{"compound": "Na8Pd4TeS7", "space_group": "Cm", "method": "r2SCAN with spin-orbit coupling", "spin splitting at the conduction edge in r2SCAN [meV]": 2, "valley splitting of the valence edge in r2SCAN [meV]": 0.000}